Calculated properties

crystal; space group; system; theory; result
Y3Rh2Ge4; C2/m; -; r²SCAN; "optical absorption per unit volume of a small spherical particle in water between 400 and 700 nm 15 μm²/μm³; optical absorption per unit volume of a small spherical particle in water between 700 and 1350 nm 6.2 μm²/μm³"
EuAlH5; P2_12_12_1; -; r²SCAN; "E_VBM − E_VBM(opposite spin) 2.94 eV; opposite-spin CBM relative to the overall CBM 0.57 eV"
Cd3BeS4; I-42m; -; r²SCAN; "bulk/shear modulus ratio 2.76; longitudinal wave speed c_L 4.76 km/s; transverse sound velocity 2.35 km/s; Debye velocity 2.64 km/s; θ_D 280 K; κ_L,min 0.67 W/(m K)"
Cd2PaNpO8; Cmmm; 237Np nuclear gamma resonance (NGR) spectrum; r²SCAN; "Np Mössbauer isomer shift with respect to NpAl2 -78 mm/s; e²qQ for Np -163.01 mm/s; EFG V_zz (Np) -83.3 ×10²¹ V/m²; EFG asymmetry parameter η at the Np site 0.02"
C12H7Cl4NO2S; P-1; -; r²SCAN+rVV10; "absolute value of the nuclear quadrupole coupling constant of sulfur 8.03 MHz; maximum sulfur nuclear quadrupole resonance (NQR) frequency 4.03 MHz"
Na-ordered P2-NaCo2O4; -; -; HSE06; theoretical band gap 2.34 eV
Ta4SiSe8; F-43m; -; r²SCAN; "CIELAB lightness L* 65; a* value 3; b* value -1; CIE 1976 a,b chroma 4"
Zr2Co3Zn; R-3m; -; r²SCAN; "second-order elastic constant C11 271 GPa; second-order elastic constant C12 100 GPa; second-order elastic constant C13 89.1 GPa; second-order elastic constant C33 170 GPa; second-order elastic constant C44 48.5 GPa; second-order elastic constant C14 5.5 GPa"
Tl3ScCr2Se6; C2/m; -; r²SCAN; "ρλ along the worst axis 864 ×10⁻¹⁶ Ω m²; spin polarisation of the current 55 %"
TiCo4Al3; I4/mmm; -; r²SCAN; maximum integrated spin magnetization within an atomic sphere 0.85 μ_B
Am2(CN2)3; C2/m; -; r²SCAN; spin polarisation of the current 100 %
In4Br3F; Pmn2_1; -; r²SCAN+rVV10; "distance between the nearest indium and fluorine atoms 2.29 angstrom; distance between the nearest indium and bromine atoms 2.96 angstrom"
CsRb2K3F6; C2/m; -; r²SCAN; "Bader volume averaged over Cs sites 33.5 Å^3; Bader volume averaged over Rb sites 26.1 Å^3; Bader volume averaged over K sites 20.1 Å^3; Bader volume averaged over F sites 18.3 Å^3"
BaRuZn2Ge; P4/mmm; -; r²SCAN; DOS(E_F) 0.28 per eV per atom
Na3Eu(CO3)3; Ama2; -; r²SCAN; Eu atomic magnetic moment μ(Eu) 6.05 μ_B
VFe2Pt3; P4/mmm; -; r²SCAN; net spin moment 0.00 μB per atom
FrZn4P3; P4/mmm; -; r²SCAN shifted to the HSE06 gap; "n_∞ 2.96; ε_inf 8.79; index of refraction n for 589 nm light 3.31; long-wavelength birefringence 0.133; birefringence value (Δn) at λ = 589 nm 0.118; direct optical absorption onset E_onset at 1 μm⁻¹ 2.14 eV"
Ni4CuAl3; P4/mmm; -; r²SCAN; "spectral width of the indefinite-permittivity range 0.00 eV; average interband contribution to Im(ε) in the 800–2500 nm range 25"
RbCu2Br2Cl; Cmcm; -; r²SCAN+rVV10; "EFG V_zz (Rb) 2.75 ×10²¹ V/m²; EFG asymmetry parameter η at the Rb site 0.05; absolute value of the nuclear quadrupole coupling constant of rubidium 8.89 MHz; maximum rubidium nuclear quadrupole resonance (NQR) frequency 4.45 MHz; EFG V_zz (Cu) 2.87 ×10²¹ V/m²; EFG asymmetry parameter η at the Cu site 0.80"
C10H16N2O8; P-1; -; r²SCAN+rVV10; "E_hull 161 meV/atom; atomisation energy per atom 4.66 eV per atom; calculated density 1.63 g/cm³"
LaAg2Al4; Cmmm; -; r²SCAN; volume per atom 20.0 Å3/atom
Mn3Sb5O9I3; P-1; -; r²SCAN+U+rVV10; "number of electrons in occupied 2p states per O atom 5.1; VBM-referenced center of mass of the occupied O 2p partial DOS -3.94 eV; number of electrons in occupied 5p states per I atom 5.5; VBM-referenced center of mass of the occupied I 5p partial DOS -1.62 eV"
Ti2Mo2C3; C2/m; -; r²SCAN; "absorptive part of the interband relative permittivity at 0.5 eV 38; absorptive part of the interband relative permittivity at 0.75 eV 27; absorptive part of the interband relative permittivity at 1 eV 26; absorptive part of the interband relative permittivity at 1.25 eV 28; absorptive part of the interband relative permittivity at 1.5 eV 29; absorptive part of the interband relative permittivity at 2 eV 23"
La2Al7; P-3m1; -; r²SCAN; "modulus of elasticity in shear 47.7 GPa; E-modulus 117 GPa; Poisson's coefficient ν 0.23; calculated density 4.06 g/cm³; K 72.5 GPa; universal elastic anisotropy (A_U) 0.09"